Simulation summary

According to r²SCAN, Ag2O(SO4) (space group C2/m, #12) has a silver phonon band centre of 134 cm-1, a sulfur phonon band centre of 639 cm-1 and an oxygen phonon band centre of 458 cm-1.
According to r²SCAN, Sr2GaNbO6 (space group I4/m, #87) has a strontium phonon band centre of 128 cm-1, a gallium phonon band centre of 236 cm-1, a niobium phonon band centre of 269 cm-1 and an oxygen phonon band centre of 408 cm-1.
At the r2SCAN+U level, Nb2MoO6 (space group P2/c, #13) shows a niobium phonon band centre of 229 cm-1, a molybdenum phonon band centre of 211 cm-1 and an oxygen phonon band centre of 439 cm-1.
According to r²SCAN, IrSbP (space group P21/c) has an iridium phonon band centre of 156 cm-1, an antimony phonon band centre of 165 cm-1 and a phosphorus phonon band centre of 355 cm-1.
At the r²SCAN level, tetragonal NbO(PO4) shows a niobium phonon band centre of 269 cm-1, a phosphorus phonon band centre of 651 cm-1 and an oxygen phonon band centre of 504 cm-1.
According to r²SCAN, Cr4Al13Si4 (space group F-43m) has a chromium phonon band centre of 286 cm-1, an aluminum phonon band centre of 247 cm-1 and a silicon phonon band centre of 328 cm-1.
At the r2SCAN+rVV10 level, Mg4MnSe5 (space group I-4, #82) shows a magnesium phonon band centre of 250 cm-1, a manganese phonon band centre of 163 cm-1 and a selenium phonon band centre of 137 cm-1.
According to r²SCAN, BaAg(CO3)2 (space group C2/c, #15) has a silver phonon band centre of 117 cm-1, a barium phonon band centre of 98 cm-1, a carbon phonon band centre of 963 cm-1 and an oxygen phonon band centre of 475 cm-1.
According to r2SCAN+rVV10, C8H10BrNO (space group P-1, #2) has a carbon phonon band centre of 855 cm-1, a hydrogen phonon band centre of 1665 cm-1, an oxygen phonon band centre of 478 cm-1, a nitrogen phonon band centre of 726 cm-1 and a bromine phonon band centre of 76 cm-1.
According to r²SCAN, PrY3S6 (space group P21/m, #11) has a praseodymium phonon band centre of 110 cm-1, an yttrium phonon band centre of 146 cm-1 and a sulfur phonon band centre of 230 cm-1.
At the r2SCAN+rVV10 level, hexagonal ZnIn2S4 (space group P-3m1, #164) shows a zinc phonon band centre of 140 cm-1, an indium phonon band centre of 119 cm-1 and a sulfur phonon band centre of 243 cm-1.
According to r²SCAN, half-Heusler TiIrAs (space group F-43m, #216) has a titanium phonon band centre of 265 cm-1, an iridium phonon band centre of 133 cm-1 and an arsenic phonon band centre of 196 cm-1.
At the r2SCAN+U level, Ba3Ta2MoO9 (space group P-3m1) shows a first moment of the normalized phonon density of states of 301 cm-1, an equivalent Debye temperature for the first phonon frequency moment of 577 K, a width of the largest phonon bandgap of 80 cm-1, a phonon zero-point energy E_ZP of 55.9 meV per atom and a specific heat at constant volume at 298 K of 0.302 J/(g K).
At the r²SCAN level, ordered Cd0.75Zn0.25O (space group P-43m, #215) shows a first moment of the normalized phonon density of states of 269 cm-1, an equivalent Debye temperature for the first phonon frequency moment of 517 K, a width of the largest phonon bandgap of 137 cm-1, a phonon zero-point energy E_ZP of 50.1 meV per atom and a specific heat at constant volume at 298 K of 0.359 J/(g K).
According to r²SCAN, NbO2 (space group P-1, #2) has a niobium phonon band centre of 228 cm-1 and an oxygen phonon band centre of 433 cm-1.
At the r²SCAN level, VSbO4 (space group I41md, #109) shows a first moment of the normalized phonon density of states of 404 cm-1, an equivalent Debye temperature for the first phonon frequency moment of 775 K, a width of the largest phonon bandgap of 30 cm-1, a phonon zero-point energy E_ZP of 75.1 meV per atom and a specific heat at constant volume at 298 K of 0.457 J/(g K).
At the r2SCAN+rVV10 level, CHKN4O (space group P21/c, #14) shows a potassium phonon band centre of 127 cm-1, a carbon phonon band centre of 967 cm-1, an oxygen phonon band centre of 477 cm-1, a nitrogen phonon band centre of 715 cm-1 and a hydrogen phonon band centre of 1666 cm-1.
At the r²SCAN level, La3SiN4F (space group Pnma, #62) shows a lanthanum phonon band centre of 129 cm-1, a silicon phonon band centre of 530 cm-1, a nitrogen phonon band centre of 458 cm-1 and a fluorine phonon band centre of 207 cm-1.
At the r²SCAN level, Ga2P3O9F3 (space group P63/m, #176) shows a gallium phonon band centre of 231 cm-1, a phosphorus phonon band centre of 667 cm-1, an oxygen phonon band centre of 532 cm-1 and a fluorine phonon band centre of 387 cm-1.
At the r2SCAN+rVV10 level, ZnIr2Te4 (space group Fd-3m) shows a zinc phonon band centre of 130 cm-1, an iridium phonon band centre of 143 cm-1 and a tellurium phonon band centre of 148 cm-1.
According to r²SCAN, Eu3GaO6 (space group Cmc21, #36) has a europium phonon band centre of 139 cm-1, a gallium phonon band centre of 246 cm-1 and an oxygen phonon band centre of 391 cm-1.
According to r2SCAN+rVV10, Sr4AsPBr2 (space group P2/m, #10) has a strontium phonon band centre of 113 cm-1, an arsenic phonon band centre of 141 cm-1, a phosphorus phonon band centre of 221 cm-1 and a bromine phonon band centre of 78 cm-1.
At the r2SCAN+rVV10 level, CaYCuTe3 (space group P21/m, #11) shows a calcium phonon band centre of 147 cm-1, an yttrium phonon band centre of 135 cm-1, a copper phonon band centre of 101 cm-1 and a tellurium phonon band centre of 103 cm-1.
According to r²SCAN, K3Nb3O6(BO3)2 (space group P31m, #157) has a potassium phonon band centre of 124 cm-1, a niobium phonon band centre of 255 cm-1, a boron phonon band centre of 897 cm-1 and an oxygen phonon band centre of 438 cm-1.